DD-RSH-CAM gives Bi$_\text{Y}$ in trigonal yttrium oxide fluoride (remark: a further charge may be stable) a lowest stable charge of 0.00 e.
DD-RSH-CAM gives B$_\text{i}$ in alpha-tin(II) oxide (remark: a lower state may be missing; a further charge may be stable; this method missed its lab check) a lowest stable charge of 0.00 e.
HSE predicts that I on Ge's site in diamond-cubic Ge [Fd-3m] (remark: a charge may not be stable; this method missed its lab check) has a lowest stable charge of -1 e.
HSE predicts that Nb$_\text{Zn}$ in MgZn$_{7}$Se$_{8}$ [F$\bar{4}$3m, no. 216] (an ordered alloy, on the 4b site with 4 Se neighbours at a mean 2.47 Å) has a lowest stable charge of 0.00 e.
DD-RSH-CAM gives Gd$_\text{Zn}$ in zinc-blende ZnS (remark: a charge may not be stable; this method missed its lab check) a lowest stable charge of -1 e.
HSE predicts that Ir on Sc's site in ScAl7N8 [Cm] (an ordered alloy) (remark: a charge may not be stable) has a lowest stable charge of -4 e.
HSE gives Ba$_\text{Mo}$ in 3R-moly disulfide (remark: a charge may not be stable; a further charge may be stable) a lowest stable charge of -2 e.
HSE predicts that Mo on Hf's site in monoclinic HfO2 [P21/c] (remark: a charge may not be stable; a further charge may be stable) has a lowest stable charge of -4 e.
DD-RSH-CAM predicts that Cr$_\text{i}$ in silicon carbodiimide nitride [Aea2, no. 41] (remark: a lower state may be missing; a further charge may be stable; the carriers may be the host's own; a charge may not be stable; this method missed its lab check) has a lowest stable charge of -4 e.
HSE predicts that W$_\text{Al}$ in rhombohedral lanthanum aluminium oxide (remark: a charge may not be stable) has a lowest stable charge of -1 e.
HSE predicts that Pt$_\text{Al}$ in In$_{3}$AlAs$_{4}$ [P$\bar{4}$3m, no. 215] (an ordered alloy) has a lowest stable charge of -1 e.
DD-RSH-CAM predicts that Ru on Ge's site in Ge4Se3S [P-1] (an ordered alloy, on the 2i site with 1 S + 2 Se neighbours at a mean 2.53 Å) (remark: a charge may not be stable) has a lowest stable charge of -2 e.
r2SCAN with HSE06 band edges gives Mn$_\text{Si}$ in hafnium(IV) silicate [I4$_{1}$/amd, no. 141] (remark: this method missed its lab check) a lowest stable charge of -2 e.
r2SCAN+rVV10 with HSE06 band edges predicts that W$_\text{Al}$ in GaAlSb$_{2}$ [P$\bar{4}$m2, no. 115] (an ordered alloy) (remark: a charge may not be stable) has a lowest stable charge of -1 e.
HSE predicts that interstitial B in 2H-WS2 [P63/mmc] (remark: a lower state may be missing; a charge may not be stable; a further charge may be stable; this method missed its lab check) has a lowest stable charge of -1 e.
DD-RSH-CAM predicts that Sn on Se's site in rock-salt PbSe [Fm-3m] (remark: a further charge may be stable; a charge may not be stable; a lower state may be missing; this method missed its lab check) has a lowest stable charge of -2 e.
r2SCAN with HSE06 band edges predicts that Rh$_\text{Ga}$ in zinc-blende gallium monophosphide [F$\bar{4}$3m, no. 216] has a lowest stable charge of -2 e.
r2SCAN with HSE06 band edges predicts that Ga$_\text{Ca}$ in alpha-calcium difluoride (remark: a charge may not be stable; this method missed its lab check) has a lowest stable charge of -4 e.
DD-RSH-CAM gives Si$_\text{i}$ in Al$_{7}$BN$_{8}$ [Cm, no. 8] (an ordered alloy) (remark: a lower state may be missing; a charge may not be stable; the carriers may be the host's own; this method missed its lab check) a lowest stable charge of -3 e.
r2SCAN with HSE06 band edges predicts that Pt$_\text{Hf}$ in hafnium zirconate [P$\bar{1}$, no. 2] (an ordered alloy) has a lowest stable charge of -4 e.
DD-RSH-CAM gives Nb$_\text{Zn}$ in Zn$_{4}$SeS$_{3}$ [P$\bar{4}$3m, no. 215] (an ordered alloy) (remark: a charge may not be stable) a lowest stable charge of -1 e.
HSE predicts that Pt$_\text{Mg}$ in MgZn$_{3}$Se$_{4}$ [P$\bar{4}$3m, no. 215] (an ordered alloy) (remark: a charge may not be stable) has a lowest stable charge of -2 e.
HSE gives Ni$_\text{Bi}$ in BiSbTe$_{3}$ [P2/m, no. 10] (an ordered alloy) (remark: a charge may not be stable; a further charge may be stable; this method missed its lab check) a lowest stable charge of -2 e.
r2SCAN with HSE06 band edges predicts that Si$_\text{i}$ in cubic boron nitride (remark: a lower state may be missing; the guest may have taken a host atom's site) has a lowest stable charge of -1 e.
HSE predicts that Ag$_\text{As}$ in diarsenic triselenide [C2/m, no. 12] (on the 4i site with 6 Se neighbours at a mean 2.68 Å) (remark: a charge may not be stable; a further charge may be stable; this method missed its lab check) has a lowest stable charge of -4 e.
r2SCAN+rVV10 with HSE06 band edges gives Gd$_\text{Mo}$ in 2H-molybdenum(IV) telluride [P6$_{3}$/mmc, no. 194] (remark: a charge may not be stable; this method missed its lab check) a lowest stable charge of -3 e.
DD-RSH-CAM gives interstitial Pt in alpha-Ga2O3 [R-3c] (remark: a lower state may be missing; this method missed its lab check) a lowest stable charge of 0.00 e.
r2SCAN+rVV10 with HSE06 band edges gives Pb$_\text{Hf}$ in 1T-hafnium(IV) sulfide [P$\bar{3}$m1, no. 164] a lowest stable charge of -2 e.
r2SCAN+rVV10 with HSE06 band edges predicts that Ta$_\text{i}$ in MgZnSe$_{2}$ [P$\bar{4}$m2, no. 115] (an ordered alloy) (remark: a lower state may be missing) has a lowest stable charge of 0.00 e.
DD-RSH-CAM predicts that Ag$_\text{B}$ in zinc-blende boron monophosphide [F$\bar{4}$3m, no. 216] has a lowest stable charge of -1 e.
HSE predicts that Sr on Al's site in YAl3N4 [Cm] (an ordered alloy, on the 2a site with 4 N neighbours at a mean 1.96 Å) (remark: a lower state may be missing; a further charge may be stable; not checked against measurements) has a lowest stable charge of -1 e.
DD-RSH-CAM predicts that Ge on Al's site in InAl3P4 [P-43m] (an ordered alloy) (remark: a lower state may be missing; a charge may not be stable; a further charge may be stable; this method missed its lab check) has a lowest stable charge of -1 e.